lanthanum aluminum oxide [Imma], neutral Va_{O} defect (site 1 of 2), supercell size: 40 atoms by DFT-PBE → mean radial shift ⟨Δr⟩ of the defect's first neighbours (negative if inward) 0.008 Å, maximum host-atom displacement 0.054 Å